Computed values

InGaZnO<sub>4</sub> (amorphous, quench rate = 3 K/ps), O atom (bonded to 3 In and 1 Ga; 2.94 Å from the defect) at an O vacancy (charge +2; the missing O was bonded to 1 In, 1 Ga and 2 Zn; nearest metals Zn at 2.1 Å, Zn at 2.3 Å, In at 2.5 Å, Zn at 3.0 Å and Ga at 3.1 Å) by DFT (r2SCAN) (remark: such values missed their lab check; a learned potential made the glass; includes a lasting rearrangement of the glass) -> C_Q(¹⁷O) 3.33 MHz, quadrupolar asymmetry parameter η<sub>Q</sub> 0.71